First-principles data

(001) silicon with a SiO2 overlayer, Si dangling bond (backed by three Si, a centre of the Pb family) near the interface, 0.9 Å into the Si from interface 1, total charge 0, reaction: Si-H + H′2 → Si-H′ + HH′ / HISS + transition-state theory with a kT/h prefactor (remark: one path at one site in one model; the same calculation in HSE06 missed its lab check) / log10(k_forward [s⁻¹]), ZPE included, at 125 °C -22.9 / log10(k_forward [s⁻¹]), ZPE included, at 400 °C -8.1 / log10 of the backward rate constant in s⁻¹, including ZPE correction, at 125 °C -21.2 / log10 of the backward rate constant in s⁻¹, including ZPE correction, at 400 °C -7.0
threefold-coordinated Ga with a dangling bond, bonded to two As and one O, near the interface of Al2O3 on the cation-terminated In0.5Ga0.5As(001) surface, 0.5 Å into the In0.5Ga0.5As from interface 1, the upper cation-terminated (001) face of In0.5Ga0.5As against Al2O3, total charge 0, reaction: among the atoms of Ga• + NH3, a step that breaks N-H and forms Ga-H and Al-O / r2SCAN+rVV10 + transition-state theory with a kT/h prefactor (remark: one path at one site in one model; a more direct path may be much lower; not checked against measurements) / log10(k_forward [s⁻¹]), ZPE included, at 125 °C -4.5 / log10(k_forward [s⁻¹]), ZPE included, at 400 °C 2.8
SiO2/GaN(1-100) interface with a nearby nitrogen vacancy, 0.5 Å into the GaN from interface 1, total charge +1, reaction: the N vacancy + H2 → 2 H on its cations / HISS + transition-state theory with a kT/h prefactor (remark: one path at one site in one model; may include a change elsewhere in the stack; only one step of a longer route, starting from an intermediate; not checked against measurements) / log10(k_forward [s⁻¹]), ZPE included, at 125 °C 8.6 / log10(k_forward [s⁻¹]), ZPE included, at 400 °C 10.6 / log10 of the backward rate constant in s⁻¹, including ZPE correction, at 125 °C -8.5 / log10 of the backward rate constant in s⁻¹, including ZPE correction, at 400 °C 0.5
a regular In-O bond near the interface of Al2O3 on In-terminated InP(001), 0.5 Å into the amorphous Al2O3 from interface 1, the upper cation-terminated (001) face of InP against Al2O3, total charge 0, reaction: In-O + H2 → In-H + H-O / r2SCAN+rVV10 + transition-state theory with a kT/h prefactor (remark: one path at one site in one model; the bonds that change differ from those named; may include a change elsewhere in the stack; not checked against measurements) / log10(k_forward [s⁻¹]), ZPE included, at 125 °C 10.0 / log10(k_forward [s⁻¹]), ZPE included, at 400 °C 11.4
intact Si–O bond near the interface between HfSiO4 and Si(001), 0.1 Å into the Si from interface 1, the upper (001) face of Si against HfSiO4, total charge 0, reaction: Si-O + H2 → Si-H + H-O / r2SCAN + transition-state theory with a kT/h prefactor (remark: one path at one site in one model; not checked against measurements) / log10(k_forward [s⁻¹]), ZPE included, at 125 °C -14.6 / log10(k_forward [s⁻¹]), ZPE included, at 400 °C -3.1 / log10 of the backward rate constant in s⁻¹, including ZPE correction, at 125 °C 1.5 / log10 of the backward rate constant in s⁻¹, including ZPE correction, at 400 °C 6.4
Al2O3/Al0.25Ga0.75N(0001) interface with a nearby oxygen vacancy, 4.8 Å into the amorphous Al2O3 from interface 1, the Ga face, (0001), of Al0.25Ga0.75N against Al2O3, total charge +2, reaction: H in the O vacancy + H on a nearby anion → the vacancy + H2 / r2SCAN + transition-state theory with a kT/h prefactor (remark: one path at one site in one model; not checked against measurements) / log10(k_forward [s⁻¹]), ZPE included, at 125 °C 1.5 / log10(k_forward [s⁻¹]), ZPE included, at 400 °C 6.4 / log10 of the backward rate constant in s⁻¹, including ZPE correction, at 125 °C 10.2 / log10 of the backward rate constant in s⁻¹, including ZPE correction, at 400 °C 11.5
near-interface Ge dangling bond backed by three Ge, GeO2 on Ge(001), 1.5 Å into the Ge from interface 2, total charge 0, reaction: Ge• + H2O → Ge-OH + H / HISS + transition-state theory with a kT/h prefactor (remark: one path at one site in one model; more than one step, with one saddle converged; not checked against measurements) / log10(k_forward [s⁻¹]), ZPE included, at 125 °C -4.6 / log10(k_forward [s⁻¹]), ZPE included, at 400 °C 2.8
O vacancy near the interface of a-HfO2 on ML MoS2, 3.1 Å into the amorphous HfO2 from interface 1, total charge +2, reaction: among the atoms of H in the O vacancy + H on a nearby anion, a step that breaks O-H and forms Hf-H, O-H and O-H / r2SCAN+rVV10 + transition-state theory with a kT/h prefactor (remark: one path at one site in one model; a more direct path may be much lower; not checked against measurements) / log10(k_forward [s⁻¹]), ZPE included, at 125 °C -6.1 / log10(k_forward [s⁻¹]), ZPE included, at 400 °C 1.9 / log10 of the backward rate constant in s⁻¹, including ZPE correction, at 125 °C -2.4 / log10 of the backward rate constant in s⁻¹, including ZPE correction, at 400 °C 4.1
a Si dangling bond (backed by three Si) near the interface of Al2O3 on Si(001), 0.5 Å into the Si from interface 2, the lower (001) face of Si against Al2O3, total charge 0, reaction: Si-H → bare Si + H on a nearby anion / HSE06 + transition-state theory with a kT/h prefactor (remark: one path at one site in one model; this method missed its lab check) / log10(k_forward [s⁻¹]), ZPE included, at 125 °C -10.3 / log10(k_forward [s⁻¹]), ZPE included, at 400 °C -0.6 / log10 of the backward rate constant in s⁻¹, including ZPE correction, at 125 °C 4.3 / log10 of the backward rate constant in s⁻¹, including ZPE correction, at 400 °C 8.1
intact Al-Sn bond near the interface of a-Al2O3 on SnO(001), 0.7 Å into the SnO from interface 1, total charge 0, reaction: Al-Sn + HCl → Al-Cl + H-Sn / RPBE + transition-state theory with a kT/h prefactor (remark: one path at one site in one model; not checked against measurements) / log10(k_forward [s⁻¹]), ZPE included, at 125 °C 1.2 / log10(k_forward [s⁻¹]), ZPE included, at 400 °C 6.2 / log10 of the backward rate constant in s⁻¹, including ZPE correction, at 125 °C 10.1 / log10 of the backward rate constant in s⁻¹, including ZPE correction, at 400 °C 11.5
normal near-interface Hf-O bond in the o-HfO2(100) on a-SiO2 system, 0.6 Å into the orthorhombic HfO2 from interface 1, total charge 0, reaction: Hf-O + H2 → Hf-H + H-O / r2SCAN+rVV10 + transition-state theory with a kT/h prefactor (remark: one path at one site in one model; not checked against measurements) / log10(k_forward [s⁻¹]), ZPE included, at 125 °C -9.6 / log10(k_forward [s⁻¹]), ZPE included, at 400 °C -0.2 / log10 of the backward rate constant in s⁻¹, including ZPE correction, at 125 °C 4.0 / log10 of the backward rate constant in s⁻¹, including ZPE correction, at 400 °C 7.9
regular O atom near the interface of SiO2 on 4H-SiC(1-100), 2.0 Å into the amorphous SiO2 from interface 1, total charge +1, reaction: among the atoms of H in a bond of the channel, a step that breaks C-H and forms O-H / HSE06 + transition-state theory with a kT/h prefactor (remark: one path at one site in one model; a more direct path may be much lower; not checked against measurements) / log10(k_forward [s⁻¹]), ZPE included, at 125 °C -6.9 / log10(k_forward [s⁻¹]), ZPE included, at 400 °C 1.4